Calculated properties

Crystal  Space group  Case  Functional  Remark  Result
ordered Hf0.5Zr0.5O2  Pmmn  (0 1 0)-oriented surface, thickness t = 3.5 Å  DFT (LDA)  -  mean nearest-neighbour distance 1.970 angstrom; film thickness (nucleus to nucleus) 1.887 angstrom; smallest interatomic separation 1.960 angstrom
Na2SeO  P4/mmm  (1 1 0)-oriented surface, thickness t = 6.2 Å  DFT-PBE  -  mean nearest-neighbour distance 2.521 angstrom; film thickness (nucleus to nucleus) 4.333 angstrom; smallest interatomic separation 2.420 angstrom
Ga2AsBi  R3m  (11-20)-oriented surface, thickness t = 4.2 Å  DFT-PBEsol  -  mean nearest-neighbour distance 2.498 angstrom; film thickness (nucleus to nucleus) 3.079 angstrom; smallest interatomic separation 2.425 angstrom
FeAl  Pm-3m  (110) surface, 10.2 Å film  DFT-PBE  -  mean nearest-neighbour distance 2.481 angstrom; film thickness (nucleus to nucleus) 8.739 angstrom; smallest interatomic separation 2.416 angstrom
LuSi2  P6/mmm  (11-20) surface, 8.2 Å film  DFT-PBE  -  mean nearest-neighbour distance 2.539 angstrom; film thickness (nucleus to nucleus) 6.263 angstrom; smallest interatomic separation 2.322 angstrom
molybdenum indium telluride Mo3InTe3  P63/m  (0001)-oriented surface, thickness t = 6.9 Å  DFT-PBE  -  mean nearest-neighbour distance 2.787 angstrom; film thickness (nucleus to nucleus) 4.809 angstrom; smallest interatomic separation 2.454 angstrom
Nb3N5  Cmcm  (001) surface, 15.5 Å film  DFT-PBE  -  mean nearest-neighbour distance 1.964 angstrom; film thickness (nucleus to nucleus) 14.26 angstrom; smallest interatomic separation 1.829 angstrom
intermetallic TaCo2Al  P4/mmm  (1 1 0)-oriented surface, thickness t = 5.9 Å  DFT-PBEsol  -  mean nearest-neighbour distance 2.489 angstrom; film thickness (nucleus to nucleus) 4.347 angstrom; smallest interatomic separation 2.437 angstrom
LiAuO  I4/mmm  (100) surface, 4.6 Å film  DFT-PBE  -  mean nearest-neighbour distance 1.942 angstrom; film thickness (nucleus to nucleus) 2.892 angstrom; smallest interatomic separation 1.507 angstrom
ordered Hf0.5Ti0.5O2  C2/m  (1 0 0)-oriented surface, thickness t = 18.1 Å  DFT-PBEsol  -  mean nearest-neighbour distance 1.895 angstrom; film thickness (nucleus to nucleus) 16.42 angstrom; smallest interatomic separation 1.713 angstrom
RbGaF4  I-4m2  (100) surface, 7.4 Å film  DFT (LDA)  -  mean nearest-neighbour distance 1.992 angstrom; film thickness (nucleus to nucleus) 6.490 angstrom; smallest interatomic separation 1.830 angstrom
silica  C2221  (1 1 0)-oriented surface, thickness t = 4.4 Å  DFT-r2SCAN  -  mean nearest-neighbour distance 1.623 angstrom; film thickness (nucleus to nucleus) 2.233 angstrom; smallest interatomic separation 1.604 angstrom
intermetallic TiNb3Ru6Al2  P-3m1  (10-10)-oriented surface, thickness t = 11.3 Å  DFT-PBEsol  -  mean nearest-neighbour distance 2.557 angstrom; film thickness (nucleus to nucleus) 9.936 angstrom; smallest interatomic separation 2.469 angstrom
scandium gold germanide ScAuGe  P63mc  (11-20)-oriented surface, thickness t = 4.3 Å  DFT-PBEsol  -  mean nearest-neighbour distance 2.679 angstrom; film thickness (nucleus to nucleus) 2.545 angstrom; smallest interatomic separation 2.633 angstrom
In3AsSb2  Imm2  (010) surface, 13.8 Å film  DFT-PBE  -  mean nearest-neighbour distance 2.743 angstrom; film thickness (nucleus to nucleus) 12.03 angstrom; smallest interatomic separation 2.655 angstrom
intermetallic Ag3Sn  -  slab model of the (100) surface, thickness ≈ 7 Å, Cu substituted for the outermost Ag  DFT-PBE  -  mean nearest-neighbour distance 2.714 angstrom; separation of the outermost nuclei along the surface normal 4.940 angstrom; nearest-neighbor distance between a substituted site and the rest of the film 2.696 angstrom
NaBiSSe  R3m  (11-20)-oriented surface, thickness t = 6.2 Å  DFT-PBE  -  mean nearest-neighbour distance 2.694 angstrom; film thickness (nucleus to nucleus) 4.210 angstrom; smallest interatomic separation 2.466 angstrom
thortveitite (scandium disilicate)  -  (1 1 0)-oriented surface, thickness t = 15.2 Å  DFT-PBEsol  -  mean nearest-neighbour distance 1.712 angstrom; film thickness (nucleus to nucleus) 14.34 angstrom; smallest interatomic separation 1.617 angstrom
barium nickel arsenide BaNi2As2  C2/m  (0 0 1)-oriented surface, thickness t = 3.9 Å  DFT-PBEsol  -  mean nearest-neighbour distance 2.430 angstrom; film thickness (nucleus to nucleus) 2.831 angstrom; smallest interatomic separation 2.263 angstrom
MgP2TiS6  C2  freestanding sheet, 1 layer thick  PBE+D3(BJ)  not the ground state  mean nearest-neighbour distance 2.160 angstrom; separation of the outermost nuclei along the surface normal 3.186 angstrom; unit-cell edge length a 6.013 angstrom
ordered Cd0.5Mg0.5S0.5Te0.5  P3m1  (11-20)-oriented surface, thickness t = 4.3 Å  DFT-PBEsol  -  mean nearest-neighbour distance 2.486 angstrom; film thickness (nucleus to nucleus) 3.037 angstrom; smallest interatomic separation 2.378 angstrom
ZrTiO4  Pmn21  (100) surface, 3.9 Å film  DFT-PBEsol  -  mean nearest-neighbour distance 1.836 angstrom; film thickness (nucleus to nucleus) 2.453 angstrom; smallest interatomic separation 1.807 angstrom
sodium plumbite  P212121  (0 1 0)-oriented surface, thickness t = 10.1 Å  DFT-PBEsol  -  mean nearest-neighbour distance 2.219 angstrom; film thickness (nucleus to nucleus) 9.745 angstrom; smallest interatomic separation 2.167 angstrom
pyrite-type zinc disulfide  -  (0 0 1)-oriented surface, thickness t = 6.0 Å  DFT-PBE  -  mean nearest-neighbour distance 2.198 angstrom; film thickness (nucleus to nucleus) 4.382 angstrom; smallest interatomic separation 2.100 angstrom